Computed values

With r2SCAN-L, we obtain for Cd2LaZn3 (space group #191) (using the Mg2LaZn3 cell parameters) a density of states within about 0.2 eV of the Fermi level of 0.405 states/eV per atom. Calculations on ZrC (zirconium(IV) carbide) (space group #191) with hybrid DFT (HSE06) yield a density of states within about 0.2 eV of the Fermi level of 0.337 states/eV per atom. With HSEsol, we obtain for Ba2InNi2 (space group #166) (under 4 GPa) a density of states within about 0.2 eV of the Fermi level of 0.859 states/eV per atom. Calculations on Hf3N2 (space group R-3m) (on the lattice of Ti3N2) with DFT-PBEsol yield a density of states within about 0.2 eV of the Fermi level of 0.344 states/eV per atom, a Drude plasma energy (mean over directions) of 4.007 eV, a Drude plasma energy (in the basal plane) of 3.503 eV, a Drude plasma energy (along c) of 4.860 eV, a resistivity times mean free path, ρλ (mean over directions) of 15.74 10⁻¹⁶ Ω m² and a resistivity times mean free path, ρλ (in the basal plane) of 17.39 10⁻¹⁶ Ω m².